Calculated properties

* ZrO$_{2}$(-111) (monoclinic, hydroxylated, bridging OH at 4.5 nm⁻²), C atom (bonded to H and 2 C; one of 2 alike) of intact adsorbed pyrrole, surface coverage 0.75 nm⁻²: r²SCAN+rVV10 bond distance R(C–H) 1.08 Å, C-C bond length (min) 1.38 Å, upper end of the C–C bond-length range 1.41 Å, height relative to the topmost heavy atom of the surface before adsorption 2.4 Å